Computed values

## hexagonal MoSi₂, +3% uniaxial strain along [0001], other dimensions held
SevenNet-0 (machine-learned potential) results
energy relative to the unstrained cell: 8.097 meV/atom
uniaxial stress, positive in tension: 5.971 GPa

## SrY2S3 (P-3m1), started as P-3m1 (form 2)
rSCAN results
density of states within about 0.2 eV of the Fermi level: 0.320 states/eV per atom

## orthorhombic Nb₁₁Ta (Immm)
GFN1-xTB (tight binding) results
volume: 18.8 Å³ per atom

## trigonal Ti₃HfSi₂C₆ (P3m1)
HSE results
electron effective mass: 0.78 electron masses

## hexagonal TiZrGe (P6̄2m), at 15 GPa
r²SCAN results
computed band gap: 0.00 eV

## orthorhombic CO₂ (Pbcn), at 1.5 GPa
DD-r²SCANH results
computed smallest direct gap: 11.79 eV

## tetragonal AlVTi (I4mm)
TM results
magnetic moment: 0.36 μB per atom

## PbB2Te4 (I422)
r²SCAN results
remark: doubtful: it includes the strain energy of another functional's geometry
formation energy: 0.09 eV per atom

## orthorhombic Cr₅Ta₃ (Cmmm), -1.5% uniaxial strain along [010]
OFR2 results
volume: 13.6 Å³ per atom

## orthorhombic Pb₄SSeTe₂ (Fmmm)
GFN1-xTB (tight binding) results
bulk modulus: 99 GPa

## trigonal Bi₂Sn₃Se₆ (P3̄1m)
LDA results
remark: doubtful: the cell's symmetry or starting geometry may have kept it from a lower structure
density of states within about 0.4 eV of the Fermi level: 0.132 states/eV per atom

## tetragonal RhFe₄Mn₅ (P4/mmm)
optPBE-vdW results
density of states within about 0.2 eV of the Fermi level: 1.163 states/eV per atom
spin polarisation near the Fermi level: 59.06 %
largest spin moment on one atom: 2.781 μB

## Ga2CS (I-42d), on the lattice of Al2CS
r²SCAN results
remark: doubtful
elastic constant C11: 206.8 GPa
elastic constant C12: 100.3 GPa
elastic constant C13: 107.7 GPa
elastic constant C33: 197.5 GPa
Poisson's ratio (Hill average): 0.271
longitudinal speed of sound in a polycrystal: 6.879 km/s

## trigonal Hg₅CdSSe₅ (P3m1)
PET-MAD-S 1.6 (machine-learned potential) results
lowest optical phonon at the zone centre (negative if imaginary): 16.88 cm⁻¹

## orthorhombic C₂H₆S₂ (P2₁2₁2₁), +1.5% shear strain between [100] and [010]
rVV10 results
remark: doubtful: the cell isn't fully relaxed
electron effective mass: 1.54 electron masses

## RePtS3Se (P3m1)
rVV10 results
density of states within about 0.2 eV of the Fermi level: 0.488 states/eV per atom
spin polarisation near the Fermi level: 77.98 %
largest spin moment on one atom: 0.686 μB